DFT results

wurtzite-type AlN with calcium substituted on 8.33% and hafnium on 8.33% of the cation sites, (0001)-oriented film at 0% biaxial strain, single Al40Ca4Hf4N48 special quasirandom structure
functional: LDA
remark: the same calculation in HSE06 missed its lab check
calculated electronic band gap (counting any defect levels): 2.46 eV